{"compound": "ZnSiPSb", "space_group": "Cc, #9", "method": "r2SCAN", "atomic volume [Å^3/atom]": 22.8}